DFT results

crystal; space group; case; theory; remark; result
tetragonal WCo3PtNi3; P-4m2, No. 115; [110] axis strained uniaxially by +1%; r2SCAN; -; "density of states within about 0.2 eV of the Fermi level 0.759 states/eV per atom; spin polarisation near the Fermi level -22.96 %; largest spin moment on one atom 1.702 μB; energy relative to the unstrained cell 0.735 meV/atom; uniaxial stress, positive in tension 2.248 GPa"
tetragonal NdPd2Si2; I4/mmm, No. 139; (001)-plane biaxial strain: +0.8%; WC; -; "density of states within about 0.2 eV of the Fermi level 3.347 states/eV per atom; spin polarisation near the Fermi level 81.54 %; largest spin moment on one atom 3.189 μB"
orthorhombic Nb2WCrN4; Amm2, No. 38; -; PBE; -; "density of states within about 0.2 eV of the Fermi level 0.362 states/eV per atom; spin polarisation near the Fermi level 64.12 %; largest spin moment on one atom 1.590 μB"
tetragonal WMoCuAl5; P4/mmm, No. 123; -; revTPSS; doubtful; density of states within about 0.2 eV of the Fermi level 0.123 states/eV per atom
orthorhombic CoSb2; -; -; WC; -; density of states within about 0.2 eV of the Fermi level 0.311 states/eV per atom
rutile NbO2; -; -; PBE; -; density of states within about 0.2 eV of the Fermi level 0.524 states/eV per atom
La2RuAlO6; P4/mmm; -; RPBE; -; density of states within about 0.2 eV of the Fermi level 0.359 states/eV per atom
cubic ScCo3C; Pm-3m, No. 221; -; PBEsol; doubtful; density of states within about 0.2 eV of the Fermi level 0.351 states/eV per atom
Sc4Ru2InAl; Pmmm; -; PBEsol; -; density of states within about 0.2 eV of the Fermi level 0.371 states/eV per atom
cubic ordered Mo0.25W0.75; Fm-3m, No. 225; -; LDA; -; "density of states within about 0.2 eV of the Fermi level 0.514 states/eV per atom; mean Fermi velocity 5.245 10⁵ m/s"
FeS; -; 2D slab, in-plane uniaxial ε = +1.5%, ⊥ shortest lattice translation; optB88-vdW; -; "density of states within about 0.2 eV of the Fermi level 0.529 states/eV per atom; energy relative to the unstrained cell 0.672 meV/atom; uniaxial stress, positive in tension 0.627 N/m"
Fe2Ni; P-3m1; -; PBEsol; -; "density of states within about 0.2 eV of the Fermi level 1.063 states/eV per atom; mean Fermi velocity 2.814 10⁵ m/s; spin polarisation near the Fermi level -34.43 %; largest spin moment on one atom 2.444 μB; energy relative to the Cmme structure 42.13 meV/atom"
trigonal Sn2SiGe3; P3m1, No. 156; -; LDA; -; density of states within about 0.2 eV of the Fermi level 0.032 states/eV per atom
trigonal Mn2NiS2Se; P3m1, No. 156; (11-20)-plane biaxial strain: -1%; PBEsol; doubtful; "density of states within about 0.2 eV of the Fermi level 0.551 states/eV per atom; spin polarisation near the Fermi level 23.50 %; largest spin moment on one atom 3.684 μB; energy relative to the unstrained cell 1.682 meV/atom; mean in-plane stress, positive in tension -1.593 GPa"
cubic NbN; -; -; r²SCAN+rVV10; -; "density of states within about 0.2 eV of the Fermi level 0.456 states/eV per atom; mean Fermi velocity 8.881 10⁵ m/s"
monoclinic PtPd2NiGe4; Pm, No. 6; -; AM05; -; density of states within about 0.2 eV of the Fermi level 0.298 states/eV per atom